[TM] VIrCoGa (space group F-43m), Au substituting for Co, 1 in 8 (remark: doubtful: it includes the strain energy of another functional's geometry): energy of substitution = 1.78 eV
[PBEsol] orthorhombic Fe4RhNi3 (space group No. 51), palladium at the rhodium position (Pd_Rh), 1 in 4: energy of substitution = -0.01 eV
[BEEF-vdW] hexagonal Hf5Ge3 (space group No. 193), tungsten at the germanium position (W_Ge), 1 in 12 (remark: doubtful: it includes the strain energy of another functional's geometry): energy of substitution = 2.53 eV
[r2SCAN] rhombohedral LiBa2RuO6 (space group No. 166), magnesium at the lithium position (Mg_Li), 1 in 4: energy of substitution = -2.60 eV
[r²SCAN+SOC] YHg3 (space group P63/mmc), Ag substituting for Hg, 1 in 18 (remark: doubtful: it includes the strain energy of another functional's geometry): energy of substitution = 0.23 eV
[r2SCAN] α-Cu3V2O8, iron at the vanadium position (Fe_V), 1 in 4 (remark: doubtful: two programs disagree under PBEsol): energy of substitution = 5.87 eV
[r²SCAN+D3(BJ)] Mo2VReS8 (space group Cm), Sb substituting for S (site 6 of 8), 1 in 16: energy of substitution = 0.69 eV
[PBEsol] orthorhombic ZnGeN2, tin at the germanium position (Sn_Ge), 1 in 8: energy of substitution = 1.23 eV